## hexagonal MgNi [P63/mmc]
r2SCAN results
color coordinate L*: 81
a* (CIELAB colour): 3
b*: 16
C*: 16